Calculated properties

wurtzite AlN (P63mc), Pd on Al's site; DFT (r2SCAN) (remark: the spin is unsure); m_loc(Pd), q = +2, PAW-sphere projection 0.39 μB; m_loc(Pd), q = +1, PAW-sphere projection 0.80 μB; m_loc(Pd), q = 0, PAW-sphere projection 1.34 μB; m_loc(Pd), q = -1, PAW-sphere projection 1.06 μB; m_loc(Pd), q = -2, PAW-sphere projection 0.59 μB